Simulation summary

| Crystal | Space group | Method | Compression modulus [GPa] |
|---|---|---|---|
| monoclinic ordered Cs₀.₅K₀.₅NaTe₀.₂₅Se₀.₇₅ | Pm | MACE-MPA-0 (machine-learned potential) | 19 |
| orthorhombic NbV₂Ir₅ | Amm2 | DFT-PBEsol | 319 |